1. Ba3Ca2Mg3 [Immm]: r2SCAN meta-GGA plasma energy 2.53 eV, rms Fermi velocity ⟨v_F²⟩^(1/2) 3.73 ×10⁵ m/s, ρ_0λ product 31.7 ×10⁻¹⁶ Ω m², minimum plasma frequency 2.20 eV, maximum Drude plasma frequency 3.00 eV, electrical resistivity times electron mean free path (ρ·λ) for transport along the best axis 23.2 ×10⁻¹⁶ Ω m²
2. AuNdSb [P6_3/mmc, hexagonal]: r2SCAN meta-GGA plasma energy 0.84 eV, rms Fermi velocity ⟨v_F²⟩^(1/2) 4.08 ×10⁵ m/s, ρ_0λ product 327 ×10⁻¹⁶ Ω m², minimum plasma frequency 0.73 eV, maximum Drude plasma frequency 0.88 eV, electrical resistivity times electron mean free path (ρ·λ) for transport along the best axis 297 ×10⁻¹⁶ Ω m²
3. Mn5Ga2Al [I4/mmm]: r2SCAN meta-GGA plasma energy 2.66 eV, rms Fermi velocity ⟨v_F²⟩^(1/2) 2.76 ×10⁵ m/s, ρ_0λ product 21.7 ×10⁻¹⁶ Ω m², minimum plasma frequency 2.30 eV, maximum Drude plasma frequency 3.27 eV, electrical resistivity times electron mean free path (ρ·λ) for transport along the best axis 17.6 ×10⁻¹⁶ Ω m²
4. Ta2Ni3Zn [P63/mmc]: r2SCAN meta-GGA plasma energy 2.94 eV, rms Fermi velocity ⟨v_F²⟩^(1/2) 2.40 ×10⁵ m/s, ρ_0λ product 15.5 ×10⁻¹⁶ Ω m², minimum plasma frequency 2.91 eV, maximum Drude plasma frequency 2.99 eV, electrical resistivity times electron mean free path (ρ·λ) for transport along the best axis 13.5 ×10⁻¹⁶ Ω m²
5. Al3Cu2La3 [Cmcm, orthorhombic]: r2SCAN meta-GGA plasma energy 2.56 eV, rms Fermi velocity ⟨v_F²⟩^(1/2) 3.18 ×10⁵ m/s, ρ_0λ product 25.8 ×10⁻¹⁶ Ω m², minimum plasma frequency 2.38 eV, maximum Drude plasma frequency 2.67 eV, electrical resistivity times electron mean free path (ρ·λ) for transport along the best axis 22.7 ×10⁻¹⁶ Ω m²
6. In4ZnIr2 [R-3m, rhombohedral]: r2SCAN meta-GGA plasma energy 4.93 eV, rms Fermi velocity ⟨v_F²⟩^(1/2) 6.83 ×10⁵ m/s, ρ_0λ product 14.8 ×10⁻¹⁶ Ω m², minimum plasma frequency 4.37 eV, maximum Drude plasma frequency 5.19 eV, electrical resistivity times electron mean free path (ρ·λ) for transport along the best axis 13.9 ×10⁻¹⁶ Ω m²
7. Th2AcCs3Te6 [C2/m, monoclinic]: r2SCAN+rVV10 plasma energy 2.02 eV, rms Fermi velocity ⟨v_F²⟩^(1/2) 3.37 ×10⁵ m/s, ρ_0λ product 41.7 ×10⁻¹⁶ Ω m², minimum plasma frequency 1.04 eV, maximum Drude plasma frequency 2.39 eV, electrical resistivity times electron mean free path (ρ·λ) for transport along the best axis 29.7 ×10⁻¹⁶ Ω m²
8. Mn5Si2 [P4_12_12, tetragonal]: r2SCAN meta-GGA plasma energy 0.89 eV, rms Fermi velocity ⟨v_F²⟩^(1/2) 0.79 ×10⁵ m/s, ρ_0λ product 54.6 ×10⁻¹⁶ Ω m², minimum plasma frequency 0.74 eV, maximum Drude plasma frequency 1.13 eV, electrical resistivity times electron mean free path (ρ·λ) for transport along the best axis 36.1 ×10⁻¹⁶ Ω m²
9. Pt5Mg2Si3 [Cmc2_1, orthorhombic]: r2SCAN meta-GGA plasma energy 3.22 eV, rms Fermi velocity ⟨v_F²⟩^(1/2) 4.75 ×10⁵ m/s, ρ_0λ product 24.1 ×10⁻¹⁶ Ω m², minimum plasma frequency 2.29 eV, maximum Drude plasma frequency 3.70 eV, electrical resistivity times electron mean free path (ρ·λ) for transport along the best axis 18.8 ×10⁻¹⁶ Ω m²
10. Ag2GeSbTe4 [P2/m, monoclinic]: r2SCAN+rVV10 plasma energy 4.28 eV, rms Fermi velocity ⟨v_F²⟩^(1/2) 8.43 ×10⁵ m/s, ρ_0λ product 23.2 ×10⁻¹⁶ Ω m², minimum plasma frequency 3.96 eV, maximum Drude plasma frequency 4.49 eV, electrical resistivity times electron mean free path (ρ·λ) for transport along the best axis 21.5 ×10⁻¹⁶ Ω m²
11. ordered YbGe0.75Si0.25 [Pmm2, orthorhombic]: r2SCAN meta-GGA plasma energy 2.71 eV, rms Fermi velocity ⟨v_F²⟩^(1/2) 2.65 ×10⁵ m/s, ρ_0λ product 19.1 ×10⁻¹⁶ Ω m², minimum plasma frequency 2.30 eV, maximum Drude plasma frequency 3.32 eV, electrical resistivity times electron mean free path (ρ·λ) for transport along the best axis 13.3 ×10⁻¹⁶ Ω m²
12. SnAu6Mg2 [C2/m, monoclinic]: r2SCAN meta-GGA plasma energy 6.25 eV, rms Fermi velocity ⟨v_F²⟩^(1/2) 10.2 ×10⁵ m/s, ρ_0λ product 13.5 ×10⁻¹⁶ Ω m², minimum plasma frequency 5.75 eV, maximum Drude plasma frequency 6.91 eV, electrical resistivity times electron mean free path (ρ·λ) for transport along the best axis 11.3 ×10⁻¹⁶ Ω m²
13. ZnLaCaGe [F-43m, cubic]: r2SCAN meta-GGA plasma energy 4.37 eV, rms Fermi velocity ⟨v_F²⟩^(1/2) 4.97 ×10⁵ m/s, ρ_0λ product 13.6 ×10⁻¹⁶ Ω m²
14. AgTi6S12 [C2/m]: r2SCAN meta-GGA plasma energy 1.78 eV, rms Fermi velocity ⟨v_F²⟩^(1/2) 2.56 ×10⁵ m/s, ρ_0λ product 42.3 ×10⁻¹⁶ Ω m², minimum plasma frequency 1.04 eV, maximum Drude plasma frequency 2.09 eV, electrical resistivity times electron mean free path (ρ·λ) for transport along the best axis 32.4 ×10⁻¹⁶ Ω m²
15. UCu2Ge2 [I4/mmm]: r2SCAN meta-GGA plasma energy 2.62 eV, rms Fermi velocity ⟨v_F²⟩^(1/2) 3.41 ×10⁵ m/s, ρ_0λ product 26.5 ×10⁻¹⁶ Ω m², minimum plasma frequency 2.45 eV, maximum Drude plasma frequency 2.92 eV, electrical resistivity times electron mean free path (ρ·λ) for transport along the best axis 20.8 ×10⁻¹⁶ Ω m²
16. AuRh2Si [P4/mmm, tetragonal]: r2SCAN meta-GGA plasma energy 5.55 eV, rms Fermi velocity ⟨v_F²⟩^(1/2) 5.75 ×10⁵ m/s, ρ_0λ product 10.2 ×10⁻¹⁶ Ω m², minimum plasma frequency 4.27 eV, maximum Drude plasma frequency 6.09 eV, electrical resistivity times electron mean free path (ρ·λ) for transport along the best axis 8.47 ×10⁻¹⁶ Ω m²
17. Ag2Eu3 [P4/mbm, tetragonal]: r2SCAN meta-GGA plasma energy 2.54 eV, rms Fermi velocity ⟨v_F²⟩^(1/2) 3.04 ×10⁵ m/s, ρ_0λ product 27.0 ×10⁻¹⁶ Ω m², minimum plasma frequency 2.30 eV, maximum Drude plasma frequency 2.95 eV, electrical resistivity times electron mean free path (ρ·λ) for transport along the best axis 21.2 ×10⁻¹⁶ Ω m²
18. Al5PdRhCa [Imm2, orthorhombic]: r2SCAN meta-GGA plasma energy 4.90 eV, rms Fermi velocity ⟨v_F²⟩^(1/2) 6.25 ×10⁵ m/s, ρ_0λ product 13.6 ×10⁻¹⁶ Ω m², minimum plasma frequency 4.14 eV, maximum Drude plasma frequency 5.69 eV, electrical resistivity times electron mean free path (ρ·λ) for transport along the best axis 10.5 ×10⁻¹⁶ Ω m²
19. In2SrBa8 [Imm2, orthorhombic]: r2SCAN meta-GGA plasma energy 0.77 eV, rms Fermi velocity ⟨v_F²⟩^(1/2) 1.31 ×10⁵ m/s, ρ_0λ product 117 ×10⁻¹⁶ Ω m², minimum plasma frequency 0.64 eV, maximum Drude plasma frequency 0.83 eV, electrical resistivity times electron mean free path (ρ·λ) for transport along the best axis 96.7 ×10⁻¹⁶ Ω m²
20. Y8P3Te3S [R-3m, rhombohedral]: r2SCAN+rVV10 plasma energy 2.35 eV, rms Fermi velocity ⟨v_F²⟩^(1/2) 3.72 ×10⁵ m/s, ρ_0λ product 36.9 ×10⁻¹⁶ Ω m², minimum plasma frequency 1.54 eV, maximum Drude plasma frequency 2.67 eV, electrical resistivity times electron mean free path (ρ·λ) for transport along the best axis 29.3 ×10⁻¹⁶ Ω m²
21. IrZr6C4 [Cmcm, orthorhombic]: r2SCAN meta-GGA plasma energy 2.28 eV, rms Fermi velocity ⟨v_F²⟩^(1/2) 3.53 ×10⁵ m/s, ρ_0λ product 36.9 ×10⁻¹⁶ Ω m², minimum plasma frequency 1.67 eV, maximum Drude plasma frequency 3.07 eV, electrical resistivity times electron mean free path (ρ·λ) for transport along the best axis 22.5 ×10⁻¹⁶ Ω m²
22. Hg2NaF8 [C2/m, monoclinic]: r2SCAN+rVV10 plasma energy 1.46 eV, rms Fermi velocity ⟨v_F²⟩^(1/2) 2.02 ×10⁵ m/s, ρ_0λ product 46.5 ×10⁻¹⁶ Ω m², minimum plasma frequency 0.04 eV, maximum Drude plasma frequency 2.52 eV, electrical resistivity times electron mean free path (ρ·λ) for transport along the best axis 15.6 ×10⁻¹⁶ Ω m²
23. GaAuZr4 [P4/mcc, tetragonal]: r2SCAN meta-GGA plasma energy 2.94 eV, rms Fermi velocity ⟨v_F²⟩^(1/2) 2.49 ×10⁵ m/s, ρ_0λ product 15.9 ×10⁻¹⁶ Ω m², minimum plasma frequency 2.34 eV, maximum Drude plasma frequency 3.86 eV, electrical resistivity times electron mean free path (ρ·λ) for transport along the best axis 9.97 ×10⁻¹⁶ Ω m²
24. FeW3B3 [Cmcm, orthorhombic]: r2SCAN meta-GGA plasma energy 4.00 eV, rms Fermi velocity ⟨v_F²⟩^(1/2) 4.18 ×10⁵ m/s, ρ_0λ product 14.0 ×10⁻¹⁶ Ω m², minimum plasma frequency 3.61 eV, maximum Drude plasma frequency 4.26 eV, electrical resistivity times electron mean free path (ρ·λ) for transport along the best axis 12.7 ×10⁻¹⁶ Ω m²
25. Mo3WV [Cmcm, orthorhombic]: r2SCAN meta-GGA plasma energy 6.24 eV, rms Fermi velocity ⟨v_F²⟩^(1/2) 7.16 ×10⁵ m/s, ρ_0λ product 9.94 ×10⁻¹⁶ Ω m², minimum plasma frequency 6.02 eV, maximum Drude plasma frequency 6.36 eV, electrical resistivity times electron mean free path (ρ·λ) for transport along the best axis 9.86 ×10⁻¹⁶ Ω m²
26. Ru5Nb2Ta [Pbam, orthorhombic]: r2SCAN meta-GGA plasma energy 3.34 eV, rms Fermi velocity ⟨v_F²⟩^(1/2) 4.43 ×10⁵ m/s, ρ_0λ product 20.9 ×10⁻¹⁶ Ω m², minimum plasma frequency 2.64 eV, maximum Drude plasma frequency 3.83 eV, electrical resistivity times electron mean free path (ρ·λ) for transport along the best axis 16.1 ×10⁻¹⁶ Ω m²
27. SnAl4Au3Sr2 [P-4m2, tetragonal]: r2SCAN meta-GGA plasma energy 4.89 eV, rms Fermi velocity ⟨v_F²⟩^(1/2) 7.20 ×10⁵ m/s, ρ_0λ product 15.3 ×10⁻¹⁶ Ω m², minimum plasma frequency 3.57 eV, maximum Drude plasma frequency 5.43 eV, electrical resistivity times electron mean free path (ρ·λ) for transport along the best axis 12.5 ×10⁻¹⁶ Ω m²
28. ZnRu2Ta [Fm-3m, cubic]: r2SCAN meta-GGA plasma energy 4.82 eV, rms Fermi velocity ⟨v_F²⟩^(1/2) 3.92 ×10⁵ m/s, ρ_0λ product 9.02 ×10⁻¹⁶ Ω m²
29. In5ZrSc6 [Immm, orthorhombic]: r2SCAN meta-GGA plasma energy 1.96 eV, rms Fermi velocity ⟨v_F²⟩^(1/2) 2.06 ×10⁵ m/s, ρ_0λ product 29.6 ×10⁻¹⁶ Ω m², minimum plasma frequency 1.68 eV, maximum Drude plasma frequency 2.25 eV, electrical resistivity times electron mean free path (ρ·λ) for transport along the best axis 23.3 ×10⁻¹⁶ Ω m²
30. AuHf3CN [P-3m1, trigonal]: r2SCAN meta-GGA plasma energy 3.20 eV, rms Fermi velocity ⟨v_F²⟩^(1/2) 4.64 ×10⁵ m/s, ρ_0λ product 23.4 ×10⁻¹⁶ Ω m², minimum plasma frequency 2.16 eV, maximum Drude plasma frequency 3.61 eV, electrical resistivity times electron mean free path (ρ·λ) for transport along the best axis 18.7 ×10⁻¹⁶ Ω m²
31. IrNiLa3 [C2/m, monoclinic]: r2SCAN meta-GGA plasma energy 2.54 eV, rms Fermi velocity ⟨v_F²⟩^(1/2) 3.16 ×10⁵ m/s, ρ_0λ product 25.2 ×10⁻¹⁶ Ω m², minimum plasma frequency 2.28 eV, maximum Drude plasma frequency 2.92 eV, electrical resistivity times electron mean free path (ρ·λ) for transport along the best axis 19.8 ×10⁻¹⁶ Ω m²
32. Os2CaP2 [I4/mmm, tetragonal]: r2SCAN meta-GGA plasma energy 4.07 eV, rms Fermi velocity ⟨v_F²⟩^(1/2) 6.30 ×10⁵ m/s, ρ_0λ product 19.0 ×10⁻¹⁶ Ω m², minimum plasma frequency 3.77 eV, maximum Drude plasma frequency 4.60 eV, electrical resistivity times electron mean free path (ρ·λ) for transport along the best axis 14.5 ×10⁻¹⁶ Ω m²